First-principles data

Calculations on the band of the Hf-O stretch of O bonded to Hf and In (mixed with the motion of the slab's own bonds; one mode per cell) at the reacting site after the step Hf-O-H* + InMe3 → Hf-O-InMe2* + CH4 (earlier: HfCl4 binds at O-H and loses Cl as HCl, then H2O replaces the grafted group's Cl with OH, releasing HCl (three times)) on α-cristobalite SiO2(101) with 4.9 single silanols per nm² (1.6 nm² cell) with r2SCAN+rVV10 (remark: such values missed their lab check in r2SCAN+rVV10; the product may have lower forms; less sure, as it couples to atoms that were held) yield a harmonic wavenumber of 679 cm-1.
With r2SCAN+rVV10, we obtain for a gain peak (mostly the scissor of BH2 bonded to Si) in the infrared difference spectrum (after less before, reacting groups only, field normal to the surface, 20 cm-1 line width) of the step BH3(g) → BH2* + H* (at the two atoms of one dimer (bare Si and bare Si)) on clean Si$_{0.25}$Ge$_{0.75}$(001) with the 2×1 reconstruction (computational cell 2.5 nm² in area) (remark: the product may have lower forms) a harmonic wavenumber of 1099 cm-1.
Calculations on a nitrogen interstitial in gallium arsenide (GaAs) (charge -1, Cs symmetry, local vibrational mode: the 3rd highest of 3, mostly of atoms other than the defect's N) with PBEsol at r2SCAN's lattice (remark: may lie within the host's longitudinal optical band) yield a harmonic wavenumber (64-site cell, one k-point) of 295 cm-1.
Calculations on the band of the O-H stretch of weakly hydrogen-bonded OH bonded to three La (the higher in wavenumber of 2 such; one mode per cell) at the reacting site before the step O-H* + O-HfCl3* → (O)2HfCl2* + HCl (earlier: HfCl4 binds at O-H and loses Cl as HCl) on hydroxylated hexagonal La2O3(0001), with 10.0 OH per nm² (1.2 nm² cell) with rev-vdW-DF2 (remark: such values missed their lab check in r2SCAN+rVV10; one of several forms of this termination) yield a harmonic wavenumber of 3617 cm-1.
Calculations on the band of the Si-H stretch of SiH bonded to Ge and two Si (one mode per cell) at the reacting site after the step SiH2Cl2(g) → SiH2Cl* + Cl* (at two bonded surface atoms (bare Si and bare Ge)) on Si(110) slab with H atoms on the remaining surface sites (computational cell 1.3 nm² in area) with r2SCAN+rVV10 (remark: the product may have lower forms) yield a harmonic wavenumber of 2152 cm-1, an anharmonic wavenumber (Morse estimate) of 2073 cm-1 and a harmonic wavenumber with D in place of H of 1548 cm-1.
Calculations on the band of the antisymmetric Co-C stretch of CH bonded to two C and Co (one mode per cell) at the reacting site after the step CoCp(CO)2 → Co(C5H5)(CO)* + CO* on Mo(110) (clean) (computational cell 1.1 nm² in area) with DFT (PBEsol) (remark: such values missed their lab check in r2SCAN+rVV10; the product may have lower forms) yield a harmonic wavenumber of 367 cm-1.
With HSE06 at r2SCAN's lattice, we obtain for substitutional gallium on the indium site paired with an oxygen self-interstitial in cubic indium oxide (charge +1, C1 symmetry, local vibrational mode: the only one, mainly a stretch of O-O) (remark: its lab check passed, but had no case like this) a harmonic wavenumber of 1262 cm-1.
Calculations on the band of the scissor of NH2 bonded to Hf and N (mixed with the scissor of NH2 bonded to Hf and Si; one mode per cell) at the reacting site after the step N-HfCl3* + N2H4 → N-HfCl2(NHNH2)* + HCl (earlier: HfCl4 binds at N-H and loses Cl as HCl) on (0001) surface of β-Si$_{3}$N$_{4}$ bearing 6.0 NH$_{2}$ and 6.0 NH per square nanometer (computational cell 1.5 nm² in area) with rev-vdW-DF2 (remark: such values missed their lab check in r2SCAN+rVV10; the product may have lower forms) yield a harmonic wavenumber of 1573 cm-1.
Calculations on the band of the C-H stretch of CH bonded to two C and Ru (the lower in wavenumber of 2 such; one mode per cell) at the reacting site after the step RuCp2 → C10H9Ru* + H* (RuCp2 dissociates at a C-H bond of a ring) on Ir(111), with a quarter layer of O in fcc hollows (2×2) (1.0 nm² cell) with r2SCAN+rVV10 (remark: such values missed their lab check in r2SCAN+rVV10; the product may have lower forms) yield a harmonic wavenumber of 3119 cm-1, an anharmonic wavenumber (Morse estimate) of 2972 cm-1 and a harmonic wavenumber with D in place of H of 2311 cm-1.
With PBEsol at r2SCAN's lattice, we obtain for substitutional boron on the gallium site paired with a nitrogen self-interstitial in gallium nitride (GaN) (charge +3, Cs symmetry, local vibrational mode: the 2nd highest of 13) a harmonic wavenumber of 1159 cm-1.
Calculations on the band of the rock of CH3 bonded to three Rh (2 modes per cell) at the reacting site after the step InMe3 → InMe2* + Me* on Rh(111) (clean) (computational cell 1.0 nm² in area) with DFT (PBEsol) (remark: such values missed their lab check in r2SCAN+rVV10; the product may have lower forms) yield a harmonic wavenumber (intensity-weighted mean) of 444 cm-1.
Calculations on the band of the antisymmetric Hf-Cl stretch of Cl bonded to Hf (one mode per cell) at the reacting site after the step O-H* + O-HfCl3* → (O)2HfCl2* + HCl (earlier: HfCl4 binds at O-H and loses Cl as HCl) on a-InGaZnO$_{4}$ terminated by OH at an areal density of 6.9 nm⁻² (computational cell 1.2 nm² in area) with r2SCAN+rVV10 (remark: such values missed their lab check in r2SCAN+rVV10; one small patch, and a learned potential made the glass; the product may have lower forms) yield a harmonic wavenumber of 376 cm-1 and a harmonic wavenumber with D in place of H of 376 cm-1.
With HSE06 at r2SCAN's lattice, we obtain for Si on Hf's site next to Zr on Hf's site in HfO2 (Pca21) (charge -1, C1 symmetry, local vibrational mode: the only one, mainly a stretch of O-Si) (remark: its lab check passed, but had no case like this; may lie within the host's longitudinal optical band) a harmonic wavenumber of 840 cm-1.
Calculations on the band of the in-plane vibration of H bonded to three Ru (mixed with the up-and-down vibration of H bonded to three Ru; the higher in wavenumber of 2 such; one mode per cell) at the reacting site after the step BH3 → BH2* + H* on Ru(0001) (clean) (computational cell 1.0 nm² in area) with rev-vdW-DF2 (remark: such values missed their lab check in r2SCAN+rVV10; the product may have lower forms) yield a harmonic wavenumber of 746 cm-1.
Calculations on substitutional silicon on the gallium site paired with the arsenic vacancy in CuAu-type In$_{0.5}$Ga$_{0.5}$As (In and Ga in alternate (001) planes (the real alloy is mostly random), charge 0, Cs symmetry, local vibrational mode: the 2nd highest of 3) with PBEsol at r2SCAN's lattice yield a harmonic wavenumber (64-site cell, one k-point) of 291 cm-1.